Calculated properties

1. gas-phase reaction AsCl2(NCO) → AsCl2 + NCO: a collision-limit estimate on PBE0-D3(BJ) (remark: not checked against measurements) log10 of an upper bound on the high-pressure rate constant in s⁻¹ at 200 °C -16.2, log10 of an upper bound on the high-pressure rate constant in s⁻¹ at 300 °C -10.2, log10 of an upper bound on the high-pressure rate constant in s⁻¹ at 400 °C -5.9
2. gas-phase reaction WCl5(PH3) → WCl5 + PH3: a collision-limit estimate on PBE0-D3(BJ) (remark: not checked against measurements; spin-orbit coupling is treated only roughly) log10 of an upper bound on the high-pressure rate constant in s⁻¹ at 200 °C 8.9, log10 of an upper bound on the high-pressure rate constant in s⁻¹ at 300 °C 10.3, log10 of an upper bound on the high-pressure rate constant in s⁻¹ at 400 °C 11.2
3. the gas-phase reaction SiCl(NH2)3 → Si(NH2)3 + Cl: a collision-limit estimate on PBE0-D3(BJ) (remark: not checked against measurements) log10 of an upper bound on the high-pressure rate constant in s⁻¹ at 200 °C -36.4, log10 of an upper bound on the high-pressure rate constant in s⁻¹ at 300 °C -27.1, log10 of an upper bound on the high-pressure rate constant in s⁻¹ at 400 °C -20.5
4. gas-phase reaction [Ga(OtBu)]2 → 2 Ga(OtBu): a collision-limit estimate on CCSD(T)//PBE0-D3(BJ) (remark: not checked against measurements) log10 of an upper bound on the high-pressure rate constant in s⁻¹ at 200 °C 7.1, log10 of an upper bound on the high-pressure rate constant in s⁻¹ at 300 °C 9.3, log10 of an upper bound on the high-pressure rate constant in s⁻¹ at 400 °C 10.9